Computed values

[HSE06] monoclinic hafnium oxide (P2₁/c, no. 14), oxygen-site sulfur, O site, CN = 3 (Hf), d_avg = 2.08 Å, M = 1 μB (q = +3), 0 μB (q = +2) (remark: it has rearranged away from the named sites; one charge is never the lowest (negative U); the host also self-traps holes; such energies were too low in their lab check): vertical excitation energy from the VBM to the defect level, initial charge state +3 = 2.39 eV